Computed values

Crystal & System & Theory & Remark & Energy relative to 0.125 perovskite SrTiO3 + 0.875 perovskite SrHfO3 [meV per formula unit] \\
\hline
perovskite SrTiO3 with 7 Hf for Ti in 8 formula units & one quasi-random cell, stress-free & HSE06 on r2SCAN+rVV10 geometries & not checked against measurements & 38.1 \\